Simulation summary

an intermediate of the gas-phase ligand exchange Sc(Me-amd)3 + AlH3 → ScH(Me-amd)2 + AlH2(Me-amd), singlet, with both the old and the new bonds; Me-amd: N,N'-dimethylacetamidinate by ωB97X-D3(BJ) -> Al-N internuclear distance for the bond formed in going from reactants to products 1.94 Å, Mayer bond order (MBO) of the Al–N bond created during the reaction 0.63